Computed values

| formula | symmetry | method | result |
|---|---|---|---|
| InGa2Bi2 | P4/mbm | r2SCAN+rVV10 | nearest neighbours (Ga–Ga) 3.02 Å; nearest neighbours (Ga–Bi) 3.06 Å; nearest neighbours (In–Ga) 3.21 Å |
| Sc2IrGa5 | I4/mmm | r²SCAN | nearest neighbours (Ga–Ga) 2.83 Å; nearest neighbours (Sc–Ga) 2.83 Å; nearest neighbours (Sc–Ir) 2.83 Å |
| TiO(SeO4) | C2/c | r²SCAN | nearest neighbours (Se–O) 1.61 Å; nearest neighbours (Ti–O) 1.77 Å |
| Ta$_{14}$WMo | P4/mmm, no. 123 | r²SCAN | nearest neighbours (Ta–Mo) 2.82 Å; nearest neighbours (Ta–Ta) 2.82 Å; nearest neighbours (Ta–W) 2.83 Å |
| BiMnFeCmO$_6$ | P2$_1$, no. 4 | r2SCAN+U | nearest neighbours (Mn–O) 1.90 Å; nearest neighbours (Fe–O) 2.09 Å; nearest neighbours (Bi–O) 2.26 Å; nearest neighbours (Cm–O) 2.33 Å |
| PdCr6S8 | R-3 | r²SCAN | nearest neighbours (Pd–S) 2.30 Å; nearest neighbours (Cr–S) 2.32 Å |
| Ga$_2$GeCl$_8$ | C2/m, no. 12 | r2SCAN+rVV10 | nearest neighbours (Ga–Cl) 2.13 Å; nearest neighbours (Ge–Cl) 2.68 Å |
| Ba4SrGaAl5 | P-6m2 | r²SCAN | nearest neighbours (Al–Al) 2.71 Å; nearest neighbours (Ba–Al) 3.48 Å; nearest neighbours (Sr–Ga) 3.48 Å |
| Rb2CuClF3 | Aea2 | r²SCAN | nearest neighbours (Cu–F) 1.90 Å; nearest neighbours (Cu–Cl) 2.34 Å; nearest neighbours (Rb–F) 2.88 Å |
| CaAgVO$_4$ | P2$_1$/m, no. 11 | r²SCAN | nearest neighbours (V–O) 1.70 Å; nearest neighbours (Ag–O) 2.10 Å; nearest neighbours (Ca–O) 2.32 Å |
| Rb4MgCl6 | R-3c | r2SCAN+rVV10 | nearest neighbours (Mg–Cl) 2.54 Å; nearest neighbours (Rb–Cl) 3.17 Å |
| Y$_2$Sc$_2$Ge$_2$O | I4/mmm, no. 139 | r²SCAN | nearest neighbours (Sc–O) 2.11 Å; nearest neighbours (Y–O) 2.71 Å; nearest neighbours (Sc–Ge) 2.92 Å |
| Ti$_4$Rh$_3$Zn | P4/mmm, no. 123 | r²SCAN | nearest neighbours (Ti–Rh) 2.65 Å; nearest neighbours (Ti–Zn) 2.78 Å |
| SrVH$_2$O | I4/mcm, no. 140 | r²SCAN | nearest neighbours (V–H) 1.84 Å; nearest neighbours (V–O) 2.09 Å; nearest neighbours (Sr–O) 2.60 Å |
| VFe2Pt8 | C2/m | r²SCAN | nearest neighbours (Fe–Pt) 2.65 Å; nearest neighbours (Pt–Pt) 2.69 Å; nearest neighbours (V–Pt) 2.72 Å |
| lanthanum magnesium manganese hydride (LaMg₂MnH₈) | P3̄m1, no. 164 | r²SCAN | nearest neighbours (Mn–H) 1.62 Å; nearest neighbours (Mg–H) 2.01 Å; nearest neighbours (La–H) 2.48 Å |
| C$_{12}$H$_{18}$MnO$_{14}$S$_2$ | P$\bar{1}$, no. 2 | r2SCAN+U+rVV10 | nearest neighbours (H–O) 0.97 Å; nearest neighbours (H–C) 1.08 Å; nearest neighbours (C–O) 1.24 Å; nearest neighbours (C–C) 1.37 Å; nearest neighbours (C–S) 1.70 Å; nearest neighbours (Mn–O) 2.10 Å |
| YIr$_4$B$_4$ | P4$_2$/n, no. 86 | r²SCAN | nearest neighbours (B–B) 1.84 Å; nearest neighbours (Ir–B) 2.08 Å; nearest neighbours (Y–B) 2.87 Å |
| Y2AgAu2 | P4/mbm | r²SCAN | nearest neighbours (Y–Au) 2.90 Å; nearest neighbours (Ag–Au) 3.06 Å |
| K$_2$Na$_2$F$_5$ | C2/m, no. 12 | r²SCAN | nearest neighbours (F–F) 2.18 Å; nearest neighbours (Na–F) 2.20 Å; nearest neighbours (K–F) 2.51 Å |
| La$_5$Ir$_6$In$_{11}$ | Cmmm, no. 65 | r²SCAN | nearest neighbours (Ir–Ir) 2.64 Å; nearest neighbours (Ir–In) 2.70 Å; nearest neighbours (La–Ir) 2.87 Å; nearest neighbours (La–In) 3.31 Å |
| ThTc2 | P63/mmc | r²SCAN | nearest neighbours (Tc–Tc) 2.57 Å; nearest neighbours (Th–Tc) 3.09 Å |
| Mg$_2$CoGa$_3$ | Cmcm, no. 63 | r²SCAN | nearest neighbours (Co–Ga) 2.46 Å; nearest neighbours (Mg–Ga) 2.85 Å |
| alpha-zirconium diiodide | - | r2SCAN+rVV10 | nearest neighbours (Zr–I) 2.90 Å |